Formula, Case, Functional, Remark, Total electron-impact ionization cross section at 10 eV [Å²], Total electron-impact ionization cross section at 12 eV [Å²], Total electron-impact ionization cross section at 15 eV [Å²], Total electron-impact ionization cross section at 20 eV [Å²], Total electron-impact ionization cross section at 30 eV [Å²], Total electron-impact ionization cross section at 50 eV [Å²]
gaseous MoOClI, name: chloroiodooxomolybdenum, binary-encounter-Bethe (BEB) theory on Hartree-Fock orbitals with an ωB97M-V threshold, not checked against measurements; its ionization threshold is unsure; Hartree-Fock's electronic state may differ from DFT's, 0.0748, 0.624, 2.36, 5.51, 9.49, 12.4
gaseous BCpCl2, name: dichloro(cyclopentadienyl)borane, binary-encounter-Bethe (BEB) theory on Hartree-Fock orbitals with an ωB97M-V threshold, not checked against measurements, 0.269, 0.748, 2.39, 6.28, 12.1, 17.1
gaseous GaH3(thf), name: trihydrido(tetrahydrofuran)gallium, binary-encounter-Bethe (BEB) theory on Hartree-Fock orbitals with an ωB97M-V threshold, not checked against measurements, 0.0331, 0.729, 2.06, 5.11, 9.89, 14.1
gaseous Pt(CO)3, name: tricarbonylplatinum, binary-encounter-Bethe (BEB) theory on Hartree-Fock orbitals with an ωB97M-V threshold, not checked against measurements; Hartree-Fock's electronic state may differ from DFT's, 0.163, 0.697, 1.88, 3.88, 7.98, 11.8
gaseous MgCl(OiPr), name: chloro(isopropoxo)magnesium, binary-encounter-Bethe (BEB) theory on Hartree-Fock orbitals with an ωB97M-V threshold, not checked against measurements, 0.0754, 0.522, 2.16, 5.71, 10.6, 14.7
gaseous CuCl(NH2), name: amidochlorocopper, binary-encounter-Bethe (BEB) theory on Hartree-Fock orbitals with an ωB97M-V threshold, not checked against measurements; its ionization threshold is unsure; Hartree-Fock's electronic state may differ from DFT's, 0.0174, 0.588, 1.57, 3.14, 5.49, 7.74
gaseous Si(SiH3)2, name: bis(silyl)silicon, binary-encounter-Bethe (BEB) theory on Hartree-Fock orbitals with an ωB97M-V threshold, not checked against measurements, 0.456, 1.47, 3.39, 6.74, 10.9, 13.0
gaseous Si(CH2Ph)Cl3, name: (benzyl)trichlorosilane, binary-encounter-Bethe (BEB) theory on Hartree-Fock orbitals with an ωB97M-V threshold, not checked against measurements, 0.315, 1.04, 3.21, 8.85, 17.2, 24.3
gaseous SiH2(CO), name: carbonyldihydridosilicon, binary-encounter-Bethe (BEB) theory on Hartree-Fock orbitals with an ωB97M-V threshold, not checked against measurements, 0.268, 0.787, 1.66, 3.11, 5.19, 6.67
gaseous InEt2Cl, name: chlorodiethylindium, binary-encounter-Bethe (BEB) theory on Hartree-Fock orbitals with an ωB97M-V threshold, not checked against measurements, 0.136, 0.700, 2.60, 6.77, 12.5, 17.4
gaseous Me2CO, name: acetone, binary-encounter-Bethe (BEB) theory on Hartree-Fock orbitals with an ωB97M-V threshold, not checked against measurements, 0.0304, 0.229, 0.615, 2.20, 5.05, 7.72
gaseous CH2C≡CH, name: propargyl radical, binary-encounter-Bethe (BEB) theory on Hartree-Fock orbitals with an ωB97M-V threshold, not checked against measurements, 0.134, 0.476, 1.26, 2.55, 4.60, 6.31
gaseous SiH3(NSi2H6), name: trisilylamine (TSA), binary-encounter-Bethe (BEB) theory on Hartree-Fock orbitals with an ωB97M-V threshold, not checked against measurements, 0.0371, 0.328, 1.63, 5.09, 10.0, 13.4
gaseous PdBr2, name: palladium dibromide, binary-encounter-Bethe (BEB) theory on Hartree-Fock orbitals with an ωB97M-V threshold, not checked against measurements; Hartree-Fock's electronic state may differ from DFT's, 0.0354, 0.782, 2.68, 5.79, 9.54, 12.4
gaseous Te(SiH3)Cl, name: chloro(silyl)tellurium, binary-encounter-Bethe (BEB) theory on Hartree-Fock orbitals with an ωB97M-V threshold, not checked against measurements, 0.399, 1.17, 2.92, 6.13, 10.0, 12.5
gaseous EtCpH, name: 1-ethylcyclopentadiene, binary-encounter-Bethe (BEB) theory on Hartree-Fock orbitals with an ωB97M-V threshold, not checked against measurements, 0.475, 1.03, 2.40, 5.79, 11.0, 15.5
gaseous GeCl3(NHMe), name: trichloro(methylamino)germane, binary-encounter-Bethe (BEB) theory on Hartree-Fock orbitals with an ωB97M-V threshold, not checked against measurements, 0.0163, 0.258, 1.59, 5.40, 10.9, 15.5
gaseous GeHEt, name: ethylhydridogermanium, binary-encounter-Bethe (BEB) theory on Hartree-Fock orbitals with an ωB97M-V threshold, not checked against measurements, 0.418, 1.10, 2.32, 4.63, 7.71, 9.82
gaseous Cu(acac)2, name: bis(acetylacetonato)copper, binary-encounter-Bethe (BEB) theory on Hartree-Fock orbitals with an ωB97M-V threshold, not checked against measurements; Hartree-Fock's electronic state may differ from DFT's, 0.446, 1.20, 2.95, 8.33, 17.5, 26.3
gaseous WO(NH2), name: amidooxotungsten, binary-encounter-Bethe (BEB) theory on Hartree-Fock orbitals with an ωB97M-V threshold, not checked against measurements; Hartree-Fock's electronic state may differ from DFT's, 0.222, 0.638, 1.64, 3.50, 6.04, 8.10
gaseous CBrI3, name: bromotriiodomethane, binary-encounter-Bethe (BEB) theory on Hartree-Fock orbitals with an ωB97M-V threshold, not checked against measurements, 0.205, 2.02, 5.72, 11.1, 17.0, 20.6
gaseous PS2, name: phosphorus disulfide, binary-encounter-Bethe (BEB) theory on Hartree-Fock orbitals with an ωB97M-V threshold, not checked against measurements; its ionization threshold is unsure, 0.0772, 0.762, 2.31, 4.91, 8.03, 10.1
gaseous Al(OMe), name: methoxoaluminium, binary-encounter-Bethe (BEB) theory on Hartree-Fock orbitals with an ωB97M-V threshold, not checked against measurements, 0.318, 0.911, 2.00, 3.60, 5.78, 7.33
gaseous SbCl3(PH3), name: trichloro(phosphine)antimony, binary-encounter-Bethe (BEB) theory on Hartree-Fock orbitals with an ωB97M-V threshold, not checked against measurements, 0.0297, 0.476, 2.56, 7.21, 13.1, 17.4
gaseous Ge(OH)(Me-amd), "name: (N,N'-dimethylacetamidinato)(hydroxo)germanium", binary-encounter-Bethe (BEB) theory on Hartree-Fock orbitals with an ωB97M-V threshold, not checked against measurements, 0.599, 1.36, 2.89, 6.51, 12.4, 17.4
gaseous tBuI, name: tert-butyl iodide, binary-encounter-Bethe (BEB) theory on Hartree-Fock orbitals with an ωB97M-V threshold, not checked against measurements, 0.560, 1.69, 3.53, 7.12, 12.0, 15.7
gaseous Mo(O)H2, name: dihydridooxomolybdenum, binary-encounter-Bethe (BEB) theory on Hartree-Fock orbitals with an ωB97M-V threshold, not checked against measurements; Hartree-Fock's electronic state may differ from DFT's, 0.0396, 0.234, 0.968, 2.54, 4.62, 6.18
gaseous GeMe3(OSiH3), name: trimethyl(siloxy)germane, binary-encounter-Bethe (BEB) theory on Hartree-Fock orbitals with an ωB97M-V threshold, not checked against measurements, 0.00222, 0.325, 1.61, 5.54, 11.4, 16.0
gaseous W(iPr)Cl5, name: pentachloro(isopropyl)tungsten, binary-encounter-Bethe (BEB) theory on Hartree-Fock orbitals with an ωB97M-V threshold, not checked against measurements; Hartree-Fock's electronic state may differ from DFT's, 0.0371, 0.364, 2.58, 8.78, 17.6, 25.0
gaseous VO(OiPr)3, name: triisopropoxooxovanadium, binary-encounter-Bethe (BEB) theory on Hartree-Fock orbitals with an ωB97M-V threshold, not checked against measurements; Hartree-Fock's electronic state may differ from DFT's, 0.0378, 0.259, 1.84, 8.04, 18.3, 27.9
gaseous ZnMe(CH2SiMe3), name: methyl(trimethylsilylmethyl)zinc, binary-encounter-Bethe (BEB) theory on Hartree-Fock orbitals with an ωB97M-V threshold, not checked against measurements, 0.177, 0.723, 2.56, 7.37, 14.1, 19.4
gaseous SbF2, name: antimony difluoride, binary-encounter-Bethe (BEB) theory on Hartree-Fock orbitals with an ωB97M-V threshold, not checked against measurements, 0.152, 0.394, 0.776, 1.66, 3.37, 4.92